According to r²SCAN, the (001) surface of FeAl3 in P42/mnm (6.3 Å film) has a surface energy per unit area of 2.3 J m⁻².
According to PET-OMat-S (machine-learned potential), a (11$\bar{2}$0)-oriented surface of HfIrGe in P6$_3$mc (10.6 Å thick film) (remark: doubtful: the cells may differ in a second way, such as a distortion that only some of them made, so their differences needn't come from the stated change) has a surface energy per unit area of 1.4 J m⁻².
According to PET-OMAD-S (machine-learned potential), the (001) surface of SrCuS2 in Cmcm (4.5 Å film) has a surface energy per unit area of 0.6 J m⁻².
At the HSE level, a (11$\bar{2}$0)-oriented surface of InAl$_3$As$_2$Sb$_2$ in R3m (4.3 Å thick film) shows a surface energy per unit area of 0.5 J m⁻².
According to r2SCAN+D3(BJ)+SOC, a (111)-oriented surface of Mg$_6$Ga$_2$N in Fm$\bar{3}$m (19.8 Å thick film) (remark: doubtful: it includes the strain energy of another functional's geometry) has a surface energy per unit area of 1.0 J m⁻².
At the HSE level, a (11$\bar{2}$0)-oriented surface of YCuP in P$\bar{6}$m2 (11.7 Å thick film) (remark: doubtful: it includes the strain energy of another functional's geometry) shows a surface energy per unit area of 1.5 J m⁻².
According to HSE03, a (010)-oriented surface of TaIr$_5$ in Cmmm (5.8 Å thick film) (remark: doubtful: it includes the strain energy of another functional's geometry) has a surface energy per unit area of 2.9 J m⁻².
At the rev-vdW-DF2 level, a (10$\bar{1}$0)-oriented surface of Sc$_4$IrCu$_2$Zn in R$\bar{3}$m (4.0 Å thick film) (remark: doubtful: it includes the strain energy of another functional's geometry) shows a surface energy per unit area of 1.6 J m⁻².
According to GGA-PBEsol, the (110) surface of RuNi4Al5 in P4/mmm (4.1 Å film) has a surface energy per unit area of 2.0 J m⁻².
According to GGA-PBEsol, a (001)-oriented surface of La$_8$Al$_2$Ge in C2/m (20.1 Å thick film) has a surface energy per unit area of 1.0 J m⁻².
At the r2SCAN+D4 level, the (100) surface of CaAl2Te4 in P4/nbm (8.0 Å film) (remark: doubtful: it includes the strain energy of another functional's geometry) shows a surface energy per unit area of 0.2 J m⁻².
According to GGA-PBEsol, a (11$\bar{2}$0)-oriented surface of CdZn$_2$S$_2$Te in P3m1 (10.2 Å thick film) has a surface energy per unit area of 0.3 J m⁻².